Relaxed structures from a DFT study of interstitial Co at the perfect screw dislocation in Si (Fd-3m)

They can include metastable forms and reference structures, such as a clean host or a free molecule. Learned potentials proposed many of the starting structures, and made any amorphous part.

The defect in the dipole's cell (CoSi576, charge -1), relaxed in r2SCAN:
577
Lattice="20.3435 -18.8596 1.9249 19.8426 18.8596 -1.9245 0 0 15.3992" pbc="T T T"
Si 28.885 9.828 -0.926
Si 26.654 6.726 -0.686
Si 13.28 8.962 -0.691
Si 26.654 9.075 -0.702
Si 13.277 6.607 -0.622
Si 15.502 9.765 -0.552
Si 24.409 13.01 -0.564
Si 17.763 5.87 -0.452
Si 24.44 5.922 -0.496
Si 19.972 9.035 -0.484
Si 22.193 9.842 -0.518
Si 15.501 12.122 -0.531
Si 22.186 12.2 -0.48
Si 17.719 12.928 -0.452
Si 19.981 6.678 -0.433
Si 22.245 2.76 -0.281
Si 17.793 3.516 -0.308
Si 17.698 15.283 -0.337
Si 19.91 16.1 -0.306
Si 19.85 18.453 -0.073
Si 15.735 0.359 -0.022
Si 39.063 0.379 -0.023
Si 13.571 -0.457 0.053
Si 26.676 -0.405 0.053
Si 5.595 0.443 0.075
Si 34.605 3.453 0.14
Si 5.487 2.787 0.349
Si 24.639 -3.522 0.407
Si 13.503 -2.815 0.363
Si 28.787 0.495 0.356
Si 30.943 3.486 0.521
Si 11.317 -3.704 0.649
Si 26.857 -2.723 0.551
Si 7.719 3.508 0.603
Si 11.302 -6.022 0.728
Si 7.709 5.882 0.7
Si 29.139 -6.67 0.838
Si 29.996 6.73 0.898
Si 9.924 6.651 1.05
Si 9.922 9.015 0.97
Si 29.992 9.073 0.97
Si 9.047 -6.678 1.058
Si 31.354 -5.897 1.173
Si 27.752 6.008 1.236
Si 12.158 9.761 1.188
Si 31.339 -3.52 1.256
Si 14.409 5.84 1.349
Si 25.542 9.853 1.267
Si 25.541 12.216 1.314
Si 6.762 -2.662 1.38
Si 12.206 2.674 1.352
Si 27.605 3.685 1.353
Si 16.632 6.638 1.447
Si 23.321 6.703 1.436
Si 16.625 8.994 1.389
Si 23.317 9.061 1.392
Si 18.845 9.801 1.438
Si 14.372 12.922 1.369
Si 4.543 -3.487 1.498
Si 33.567 -2.779 1.475
Si 14.427 3.482 1.498
Si 21.103 5.898 1.502
Si 18.837 12.156 1.468
Si 21.055 12.964 1.466
Si 10.287 -0.552 1.603
Si 18.92 2.729 1.649
Si 25.467 2.785 1.612
Si 21.131 3.541 1.635
Si 21.028 15.319 1.592
Si 33.461 -0.419 1.715
Si 35.694 0.35 1.848
Si 23.33 -0.395 1.942
Si 2.197 0.414 1.891
Si 12.406 0.351 1.887
Si 18.991 0.378 1.916
Si 25.492 0.421 1.874
Si 16.783 -0.437 1.962
Si 6.678 -0.338 2.021
Si 19.17 -16.128 2.141
Si 35.584 2.694 2.132
Si 21.376 -15.311 2.184
Si 21.273 -3.551 2.217
Si 16.831 -2.79 2.19
Si 21.345 -12.956 2.321
Si 19.081 -6.712 2.34
Si 14.618 -3.594 2.293
Si 23.482 -2.737 2.266
Si 4.363 3.574 2.275
Si 14.635 -13.052 2.431
Si 16.863 -12.239 2.359
Si 23.562 -12.152 2.401
Si 16.864 -9.878 2.419
Si 23.561 -9.794 2.438
Si 19.086 -9.069 2.377
Si 14.627 -5.948 2.422
Si 21.299 -5.905 2.351
Si 25.785 -6.633 2.517
Si 10.153 -2.773 2.516
Si 12.397 -9.091 2.632
Si 25.781 -8.987 2.578
Si 12.412 -6.744 2.639
Si 28.031 -3.498 2.592
Si 28.022 -5.865 2.705
Si 8.817 2.867 2.65
Si 30.834 3.778 2.809
Si 8.712 0.562 2.927
Si 28.779 0.596 2.873
Si 31.062 6.081 2.856
Si 11.059 5.847 3.043
Si 28.873 9.861 2.951
Si 32.502 -6.746 3.096
Si 7.93 -5.861 3.051
Si 7.944 -3.494 3.158
Si 30.239 -2.758 3.208
Si 28.706 2.912 3.246
Si 11.065 3.48 3.184
Si 13.284 6.632 3.232
Si 26.642 6.729 3.207
Si 13.276 8.994 3.162
Si 26.648 9.086 3.182
Si 15.502 9.779 3.291
Si 22.191 9.833 3.329
Si 15.493 12.138 3.306
Si 24.407 12.999 3.276
Si 34.697 -3.575 3.398
Si 17.759 5.859 3.395
Si 24.423 5.933 3.37
Si 19.976 6.67 3.415
Si 19.971 9.027 3.362
Si 22.187 12.191 3.365
Si 17.714 12.938 3.394
Si 36.916 -2.785 3.519
Si 3.395 -2.72 3.478
Si 15.568 2.693 3.481
Si 17.785 3.504 3.537
Si 24.397 3.578 3.531
Si 17.689 15.295 3.509
Si 19.903 16.105 3.544
Si 22.206 2.761 3.607
Si 36.867 -0.429 3.733
Si 3.243 -0.38 3.805
Si 26.754 -0.335 3.756
Si 15.608 0.351 3.837
Si 32.463 0.394 3.763
Si 39.075 0.382 3.799
Si 19.831 18.457 3.796
Si 13.382 -0.463 3.935
Si 20.098 -0.411 3.874
Si 5.408 0.436 3.891
Si 22.286 0.409 3.855
Si 22.499 -16.096 4.082
Si 17.982 -15.354 4.072
Si 17.948 -3.577 4.131
Si 20.158 -2.763 4.113
Si 30.369 -0.537 4.143
Si 13.489 -2.807 4.212
Si 5.477 2.794 4.198
Si 34.481 3.493 4.152
Si 17.993 -12.999 4.257
Si 24.685 -12.933 4.328
Si 20.216 -12.19 4.254
Si 20.211 -9.832 4.303
Si 22.435 -9.025 4.348
Si 15.749 -6.733 4.334
Si 22.432 -6.666 4.301
Si 17.967 -5.932 4.258
Si 24.632 -3.492 4.254
Si 32.246 2.717 4.309
Si 13.51 -12.248 4.436
Si 15.746 -9.09 4.361
Si 24.654 -5.855 4.398
Si 26.85 -2.667 4.375
Si 26.908 -12.152 4.503
Si 13.527 -9.893 4.504
Si 26.908 -9.798 4.518
Si 11.257 -3.527 4.464
Si 7.661 3.683 4.489
Si 11.26 -5.9 4.566
Si 7.669 6.002 4.565
Si 29.144 -6.686 4.692
Si 29.137 -9.045 4.765
Si 29.963 6.776 4.835
Si 9.927 9.022 4.82
Si 29.986 9.108 4.85
Si 9.037 -6.645 4.93
Si 9.921 6.664 4.894
Si 31.395 -6.015 5.006
Si 31.403 -3.692 5.071
Si 27.766 5.922 5.108
Si 12.157 9.775 5.062
Si 25.521 9.88 5.124
Si 6.774 -2.695 5.201
Si 12.221 2.645 5.23
Si 14.41 5.827 5.196
Si 16.629 8.987 5.228
Si 23.305 9.068 5.25
Si 25.524 12.233 5.173
Si 14.379 12.914 5.223
Si 4.552 -3.504 5.335
Si 33.586 -2.789 5.327
Si 27.703 3.545 5.27
Si 16.634 6.63 5.293
Si 23.306 6.711 5.297
Si 18.85 9.798 5.284
Si 18.844 12.156 5.309
Si 21.064 12.966 5.31
Si 8.696 0.529 5.447
Si 14.441 3.465 5.354
Si 21.091 5.903 5.357
Si 21.043 15.323 5.43
Si 18.896 2.731 5.509
Si 25.506 2.79 5.469
Si 21.098 3.549 5.507
Si 33.645 -0.418 5.606
Si 6.575 -0.372 5.724
Si 18.968 0.378 5.747
Si 25.673 0.443 5.702
Si 35.821 0.363 5.713
Si 16.779 -0.44 5.768
Si 23.454 -0.379 5.788
Si 2.196 0.412 5.785
Si 12.305 0.32 5.882
Si 19.134 -16.126 5.965
Si 21.356 -15.319 6.014
Si 16.823 -2.79 6.032
Si 35.648 2.705 6.019
Si 14.613 -3.597 6.14
Si 21.284 -3.538 6.071
Si 23.499 -2.723 6.126
Si 4.354 3.571 6.121
Si 21.345 -12.963 6.166
Si 16.87 -12.219 6.209
Si 23.565 -12.16 6.249
Si 19.09 -9.058 6.229
Si 19.087 -6.702 6.193
Si 21.306 -5.894 6.204
Si 14.644 -13.015 6.312
Si 16.867 -9.862 6.271
Si 23.56 -9.803 6.286
Si 14.628 -5.951 6.265
Si 25.787 -9.02 6.42
Si 12.404 -6.728 6.443
Si 25.782 -6.657 6.36
Si 28.006 -3.502 6.412
Si 8.829 2.752 6.353
Si 31.106 3.491 6.434
Si 12.398 -9.084 6.459
Si 28.007 -5.87 6.546
Si 10.163 -2.883 6.512
Si 31.124 5.862 6.614
Si 30.365 -0.57 6.661
Si 10.269 -0.578 6.784
Si 28.869 9.862 6.821
Si 7.91 -5.848 6.922
Si 30.257 -2.88 6.921
Si 11.042 5.841 6.885
Si 32.5 -6.73 6.99
Si 7.912 -3.487 7.044
Si 11.034 3.474 7.004
Si 26.634 6.746 7.029
Si 13.282 8.96 7.004
Si 26.641 9.093 7.013
Si 28.907 2.775 7.14
Si 13.279 6.605 7.075
Si 15.507 9.755 7.132
Si 15.51 12.107 7.142
Si 24.407 13.012 7.141
Si 34.705 -3.589 7.249
Si 24.425 5.933 7.219
Si 19.971 9.036 7.219
Si 22.191 9.843 7.189
Si 22.185 12.202 7.223
Si 17.723 12.924 7.239
Si 3.417 -2.722 7.316
Si 15.584 2.702 7.348
Si 17.763 5.872 7.252
Si 19.981 6.679 7.275
Si 17.709 15.28 7.349
Si 36.918 -2.787 7.377
Si 17.793 3.518 7.407
Si 24.421 3.578 7.385
Si 19.919 16.097 7.384
Si 32.413 0.332 7.514
Si 22.22 2.764 7.452
Si 36.872 -0.436 7.629
Si 19.865 18.449 7.613
Si 3.378 -0.378 7.658
Si 20.08 -0.409 7.703
Si 26.67 -0.369 7.738
Si 15.737 0.36 7.682
Si 22.284 0.41 7.665
Si 39.063 0.382 7.671
Si 13.573 -0.456 7.755
Si 5.602 0.439 7.769
Si 22.482 -16.093 7.927
Si 18.023 -15.342 7.931
Si 17.94 -3.571 7.979
Si 20.152 -2.76 7.96
Si 28.79 0.542 8.011
Si 5.494 2.784 8.035
Si 34.527 3.465 8.027
Si 18.002 -12.989 8.106
Si 20.222 -12.185 8.1
Si 17.961 -5.927 8.109
Si 24.644 -3.508 8.105
Si 13.504 -2.814 8.065
Si 24.685 -12.934 8.186
Si 20.216 -9.829 8.151
Si 15.745 -9.089 8.215
Si 22.437 -9.025 8.195
Si 15.742 -6.731 8.187
Si 22.434 -6.668 8.15
Si 24.657 -5.867 8.245
Si 26.865 -2.698 8.247
Si 32.31 2.65 8.206
Si 13.515 -12.235 8.291
Si 7.724 3.506 8.295
Si 26.901 -12.134 8.4
Si 13.516 -9.87 8.358
Si 26.904 -9.783 8.394
Si 11.303 -6.018 8.434
Si 11.318 -3.701 8.352
Si 7.71 5.88 8.397
Si 29.141 -6.676 8.536
Si 29.14 -9.04 8.615
Si 30.023 6.658 8.626
Si 9.924 6.647 8.748
Si 9.922 9.009 8.667
Si 30.019 9.023 8.667
Si 9.043 -6.651 8.787
Si 31.358 -5.91 8.871
Si 27.765 6.007 8.926
Si 12.158 9.752 8.885
Si 31.355 -3.537 8.959
Si 27.776 3.689 9.032
Si 14.407 5.842 9.05
Si 25.539 9.859 8.983
Si 25.538 12.222 9.023
Si 6.761 -2.662 9.086
Si 12.203 2.675 9.053
Si 16.63 6.642 9.147
Si 16.622 8.998 9.087
Si 23.314 9.065 9.103
Si 18.843 9.802 9.138
Si 14.393 12.865 9.052
Si 4.542 -3.485 9.2
Si 33.592 -2.82 9.18
Si 14.422 3.483 9.201
Si 21.104 5.9 9.212
Si 23.322 6.706 9.154
Si 18.835 12.158 9.167
Si 21.052 12.966 9.166
Si 10.286 -0.55 9.306
Si 25.586 2.797 9.291
Si 21.027 15.32 9.291
Si 33.491 -0.479 9.449
Si 18.925 2.732 9.37
Si 21.14 3.544 9.372
Si 23.343 -0.383 9.643
Si 35.714 0.347 9.558
Si 2.208 0.413 9.58
Si 12.405 0.351 9.588
Si 18.992 0.381 9.624
Si 25.51 0.434 9.578
Si 16.785 -0.436 9.666
Si 6.676 -0.337 9.723
Si 19.159 -16.124 9.823
Si 21.37 -15.309 9.866
Si 21.279 -3.544 9.917
Si 16.831 -2.789 9.893
Si 35.684 2.694 9.885
Si 21.342 -12.955 10.018
Si 19.085 -6.706 10.04
Si 14.619 -3.595 9.995
Si 23.49 -2.727 9.966
Si 4.376 3.574 9.959
Si 16.874 -12.227 10.063
Si 23.561 -12.152 10.098
Si 16.869 -9.869 10.122
Si 23.561 -9.794 10.136
Si 19.091 -9.063 10.078
Si 14.629 -5.95 10.125
Si 21.304 -5.899 10.051
Si 14.651 -13.032 10.162
Si 25.787 -6.633 10.215
Si 10.152 -2.771 10.22
Si 12.41 -9.097 10.339
Si 25.781 -8.988 10.275
Si 12.414 -6.748 10.341
Si 28.042 -3.501 10.284
Si 8.813 2.867 10.349
Si 31.222 3.46 10.343
Si 28.024 -5.869 10.4
Si 28.816 0.569 10.536
Si 31.16 5.828 10.48
Si 8.71 0.563 10.629
Si 11.057 5.846 10.743
Si 28.904 9.807 10.656
Si 32.506 -6.759 10.794
Si 7.928 -5.853 10.774
Si 7.942 -3.486 10.872
Si 30.254 -2.776 10.902
Si 28.977 2.87 10.857
Si 11.059 3.48 10.884
Si 13.281 6.631 10.933
Si 26.674 6.714 10.914
Si 13.274 8.993 10.864
Si 26.665 9.071 10.881
Si 15.502 9.773 10.997
Si 22.186 9.838 11.034
Si 15.496 12.127 11.015
Si 24.402 13.003 10.981
Si 34.744 -3.657 11.065
Si 17.754 5.865 11.098
Si 24.454 5.925 11.073
Si 19.973 6.674 11.119
Si 19.966 9.031 11.065
Si 22.181 12.196 11.069
Si 17.714 12.933 11.098
Si 36.939 -2.804 11.211
Si 3.393 -2.719 11.179
Si 15.561 2.693 11.183
Si 17.775 3.508 11.243
Si 24.525 3.571 11.243
Si 17.694 15.288 11.214
Si 19.905 16.102 11.248
Si 22.292 2.766 11.315
Si 36.907 -0.449 11.422
Si 26.784 -0.34 11.444
Si 3.242 -0.378 11.505
Si 32.535 0.338 11.482
Si 15.605 0.351 11.538
Si 39.109 0.372 11.489
Si 19.837 18.453 11.501
Si 13.38 -0.465 11.636
Si 20.112 -0.404 11.576
Si 5.406 0.438 11.591
Si 22.306 0.413 11.561
Si 22.518 -16.096 11.756
Si 18.052 -15.351 11.784
Si 17.953 -3.574 11.832
Si 20.165 -2.758 11.814
Si 30.41 -0.556 11.812
Si 13.489 -2.809 11.913
Si 5.473 2.796 11.896
Si 34.567 3.457 11.864
Si 18.002 -12.996 11.965
Si 24.687 -12.934 12.024
Si 20.222 -12.185 11.956
Si 20.216 -9.828 12.004
Si 22.439 -9.022 12.047
Si 15.753 -6.734 12.036
Si 22.436 -6.663 12
Si 17.971 -5.929 11.959
Si 24.641 -3.49 11.95
Si 13.538 -12.253 12.149
Si 15.753 -9.092 12.067
Si 24.659 -5.854 12.097
Si 26.862 -2.672 12.066
Si 26.908 -12.154 12.2
Si 13.536 -9.899 12.214
Si 26.907 -9.801 12.216
Si 11.256 -3.531 12.164
Si 32.375 2.627 12.205
Si 7.657 3.684 12.188
Si 11.263 -5.906 12.266
Si 7.667 6.002 12.265
Si 29.141 -6.696 12.389
Si 29.135 -9.052 12.463
Si 30.061 6.592 12.515
Si 9.925 9.022 12.521
Si 30.035 8.978 12.523
Si 9.052 -6.681 12.629
Si 9.919 6.664 12.595
Si 31.393 -6.034 12.704
Si 31.41 -3.718 12.766
Si 27.824 5.896 12.796
Si 12.154 9.774 12.766
Si 25.529 9.872 12.818
Si 6.767 -2.687 12.905
Si 12.213 2.645 12.93
Si 28 3.537 12.949
Si 14.407 5.828 12.898
Si 16.624 8.994 12.938
Si 23.311 9.064 12.944
Si 25.528 12.226 12.868
Si 14.38 12.9 12.94
Si 4.547 -3.5 13.039
Si 33.639 -2.929 12.982
Si 16.629 6.636 12.998
Si 23.317 6.706 12.99
Si 18.845 9.801 12.987
Si 18.839 12.158 13.016
Si 21.059 12.969 13.015
Si 8.691 0.531 13.15
Si 14.431 3.466 13.053
Si 21.099 5.902 13.052
Si 21.037 15.326 13.139
Si 33.746 -0.615 13.219
Si 18.909 2.731 13.197
Si 25.714 2.786 13.168
Si 21.12 3.547 13.186
Si 6.569 -0.365 13.429
Si 35.862 0.337 13.392
Si 18.97 0.379 13.443
Si 25.725 0.434 13.407
Si 16.78 -0.44 13.465
Si 23.486 -0.37 13.487
Si 2.199 0.412 13.489
Si 19.23 -16.134 13.644
Si 12.301 0.32 13.58
Si 21.42 -15.316 13.701
Si 16.824 -2.791 13.731
Si 35.829 2.701 13.658
Si 14.614 -3.601 13.839
Si 21.295 -3.533 13.77
Si 23.513 -2.718 13.825
Co 30.893 3.513 13.764
Si 4.36 3.572 13.828
Si 21.356 -12.961 13.865
Si 16.868 -12.227 13.919
Si 23.572 -12.157 13.948
Si 19.092 -9.058 13.931
Si 19.09 -6.701 13.893
Si 21.311 -5.891 13.903
Si 14.65 -13.046 14.033
Si 16.871 -9.868 13.977
Si 23.563 -9.802 13.985
Si 14.628 -5.956 13.965
Si 25.789 -9.02 14.119
Si 12.405 -6.739 14.142
Si 25.783 -6.659 14.059
Si 28.008 -3.509 14.107
Si 8.822 2.754 14.057
Si 12.404 -9.096 14.161
Si 28.007 -5.874 14.242
Si 10.162 -2.885 14.209
Si 30.357 -0.575 14.325
Si 31.13 5.674 14.408
Si 10.266 -0.579 14.482
Si 7.913 -5.857 14.608
Si 30.255 -2.88 14.605
Si 11.04 5.843 14.586
Si 32.497 -6.731 14.696
Si 7.913 -3.493 14.736
Si 11.029 3.475 14.706
Si 32.615 2.453 14.795
Si 34.708 -3.609 14.968
Si 3.412 -2.72 15.022
Si 32.508 0.159 15.021
Si 15.582 2.701 15.039
Si 28.899 2.738 15.036
Si 24.462 3.564 15.03
Si 36.918 -2.796 15.083
Si 36.875 -0.446 15.328
Si 3.372 -0.376 15.367
Si 20.085 -0.41 15.397
Si 22.292 0.407 15.355
Si 22.494 -16.094 15.638
Si 18.154 -15.342 15.596
Si 17.942 -3.573 15.677
Si 20.154 -2.761 15.656
Si 18.019 -12.994 15.805
Si 20.231 -12.182 15.8
Si 17.959 -5.93 15.808
Si 24.687 -12.932 15.887
Si 20.221 -9.829 15.851
Si 15.735 -9.097 15.917
Si 22.439 -9.026 15.895
Si 15.74 -6.738 15.887
Si 22.431 -6.673 15.85
Si 24.652 -5.876 15.944
Si 13.464 -12.26 15.993
Si 26.902 -12.131 16.101
Si 13.508 -9.89 16.061
Si 26.905 -9.781 16.095
Si 29.14 -9.035 16.316
